DFT results

We ran r2SCAN + Landauer transport on the O-decorated (6.8 atoms/nm²) fcc Cu(111)/hcp Ru(0001) interface (lower crystal first, 13:12 ratio of surface cells, max. strain 1.4%, 16° between close-packed directions of adjacent crystals) (remark: this method missed its lab check on sharp joins of pure metals; an idealized interface; a lower structure may exist) and found that its specific resistance is 1.34 fΩ m², its mean electron reflectivity seen from the lower Cu is 56.6 %, its mean electron reflection probability for incidence from the upper Ru is 72.2 % and its areal Landauer conductance is 0.4817 ×10¹⁵ S/m².
When the reactant complex of the gas-phase reaction Ru(C2H5)Cp(CO)2 + Si(O)(OSiH3)3 → Ru(CH3CH)Cp(CO)2 + Si(OH)(OSiH3)3 (doublet; second reactant: a molecular model of a non-bridging oxygen, which is an Si-O radical; surface modeled: silica) is calculated with ωB97X-D3(BJ), the interatomic distance R(C-H) for the bond cleaved during the reaction is 1.10 angstrom, the Mayer bond order (MBO) of the C–H bond cleaved during the reaction is 0.91, the O–H distance (bond formed in the reaction) is 2.33 angstrom and the Mayer bond index of the O-H bond that the reaction creates is 0.00.
We ran r2SCAN+rVV10 on Y adatom on a free-standing graphene sheet with a C monovacancy edged by 3 N dopants, one on each rim site (at its adsorption site) and found that its Bader charge of Y is 1.51 e, its Y magnetic moment (Hirshfeld) is 0.70 μB, its total spin moment of the cell is 0.94 μB and its shortest Y-N distance is 2.17 angstrom.
When perovskite (BaTiO3)_8 containing 6 substitutional Zr at Ti positions (one quasi-random cell, stress-free, space group Cmc21, pseudocubic axes a ≤ b ≤ c) is calculated with DFT-LDA (remark: not checked against measurements), the unit-cell edge length a is 4.092 angstrom, the unit-cell edge length b is 4.092 angstrom, the unit cell parameter c is 4.123 angstrom, the formula-unit volume is 69.04 Å3, the average bond angle at the anions bridging octahedra is 171.4 degrees and the maximum deviation of the cell angles from 90° is 0.1 degrees.
When the gas-phase reaction Al(CH3)3 + Si(NH2)(OSiH3)3 → Al(CH3)2(NH2) + Si(CH3)(OSiH3)3 (second reactant: a molecular model of an amino group on oxide; surface modeled: silicon oxynitride) is calculated with r2SCAN-D4//ωB97X-D3(BJ) (remark: not checked against measurements), the reaction enthalpy ΔHr (298 K) is -41.0 kJ mol⁻¹.
When Ti(HBr)(NH)Br adsorbed on N/Ti-terminated TiN(100) is calculated with r2SCAN+rVV10//rev-vdW-DF2 (remark: the same calculation in rev-vdW-DF2 missed its lab check), the energy of formation from Ti(s), HBr(g), NH3(g) and H2(g) is -3.30 eV.
When an adlayer of atomic P on Ru/Si-terminated CsCl-type RuSi(110) (0.97 nm² cell) is calculated with rev-vdW-DF2, the electron work function at a surface coverage of 1.0 nm⁻² is 5.17 eV, the mean atoms-in-molecules (Bader) net charge per adsorbate at 1.0 per square nanometre is -0.50 e, the electron work function at a surface coverage of 4.1 nm⁻² is 5.22 eV, the mean atoms-in-molecules (Bader) net charge per adsorbate at 4.1 per square nanometre is -0.28 e, the electron work function at a surface coverage of 6.2 nm⁻² is 5.25 eV and the mean atoms-in-molecules (Bader) net charge per adsorbate at 6.2 per square nanometre is -0.27 e.
We ran HSE06 hybrid DFT on a Si vacancy near the interface of SiO2 on 4H-SiC(11-20) (in 4H-SiC, d = 5.3 Å from interface 2, site CN = 4 (C)) (remark: one site in one model; the defect moves or rebonds away from this site; this method missed its lab check; includes rebonding) and found that its ε_vert(0 → -1) − E_VBM of 4H-SiC is 2.88 eV, its relaxation energy after the vertical transition from charge 0 to -1 is 0.84 eV, its ε_vert(-1 → 0) − E_VBM of 4H-SiC is 1.09 eV, its relaxation energy after the vertical transition from charge -1 to 0 is 0.96 eV and its mass-weighted structural difference between the equilibrium geometries in charge states 0 and -1 is 9.6 amu^½ Å.
We ran rev-vdW-DF2 on surface-bound atomic nitrogen on rhodium (111) (6 N adatoms per cell (10.6 nm⁻²), the most weakly bound one in its preferred site while the rest remain adsorbed) (remark: metastable, as a structure with two adatoms bonded lies lower) and found that its height of N relative to the top atomic plane of the clean surface is 1.32 angstrom, its shortest N–Rh distance is 1.89 angstrom, its distance from N to its nearest N neighbor in the adlayer is 2.69 angstrom and its Bader charge on N is -0.56 e.
When the gas-phase reaction Si(OMe)3(OAc) → Si(OMe)3 + OAc is calculated with PBE0-D3(BJ) (remark: not checked against measurements), the bond dissociation energy at 298 K (as an enthalpy) is 496.7 kJ mol⁻¹ and the reaction entropy at 298 K and 1 bar is 193 J/(mol K).
We ran r2SCAN ΔSCF on r2SCAN+rVV10 geometries on a surface Mo atom (bonded to H and 10 Mo, and to C and Hf of the adsorbate; 0.1 Å above the adsorbate-free surface's top heavy atom; one of 2 alike) beside reacted HfCp2Me2 (split into C11H13Hf (on Mo) and CH3 (on Mo)) on bare Mo(110) (coverage 0.89 per nm²) (remark: its lab check passed, but had no case like this; other products may be lower) and found that its EB(Mo 3d5/2) (EF = 0, calibrated to one experimental line) is 227.72 eV, its Mo 3d5/2 BE shift from the substrate signal is -0.18 eV, its initial-state Mo 3d5/2 chemical shift referenced to the substrate signal is -0.03 eV and its final-state relaxation term in BE(Mo 3d5/2) − BE(substrate Mo 3d5/2) is -0.15 eV.
When a nearest-neighbor Li(Zn)–F(i) pair in indium gallium zinc oxide (P2/m) (ordered cations, ground-state configuration in each charge state) is calculated with r2SCAN meta-GGA (remark: the supercell may bias an open shell's anisotropy; not checked against measurements), the dE_f/dε_∥ ((001) biaxial strain, tension positive, charge state -1, EF = E_VBM) is -220 meV/% and the strain derivative of the defect formation energy under uniaxial tension along [100], charge state -1, Fermi level at the VBM is -63 meV/%.
We ran r2SCAN meta-GGA on polar orthorhombic HfO2 (space group Pca2₁) (in-plane cell vectors of the polar phase's (011) plane scaled by -2% biaxial strain, own orientation of lowest energy) (remark: not checked against measurements) and found that its energy above the polar Pca2_1 film is 0.0 meV per formula unit.
We ran optB88-vdW//rev-vdW-DF2 on the reaction Ru(CH2CHCHCH)(PhEt)* → Ru(PhEt)* + CH2CHCHCH* on Ru(0001) (PhEt: ethylbenzene) (remark: the same calculation in rev-vdW-DF2 missed its lab check) and found that its activation energy from the adsorbed reactant is 0.16 eV.
We ran r2SCAN+rVV10 on HF-exposed β-Si3N4(0001) with 6.0 NH2/nm² and 6.0 NH/nm², after 4.0 HF/nm² had adsorbed (periodic surface cell, 1.50 nm² in area) and found that its Q_Bader (mean, before modification) of surface Si that ends up bonded to 1 added F is 3.22 e, its mean Bader charge of surface Si bonded to 1 added F, after modification is 3.27 e, its avg. Si-N back bond length, surface before modification, intact bonds, surface Si with 1 added F is 1.723 angstrom and its avg. Si-N back bond length, modified surface, intact bonds, surface Si with 1 added F is 1.708 angstrom.
When the gas-phase ion-pair formation e⁻ + CF3OCF=CF2 → CF3O⁻ + C2F3⁺ + e⁻ (parent molecule: perfluoro(methyl vinyl ether)) is calculated with r2SCAN-D4//ωB97X-D3(BJ) (remark: not checked against measurements; a ground state's spin is unsure), the thermodynamic threshold (T = 0 K) is 9.82 eV.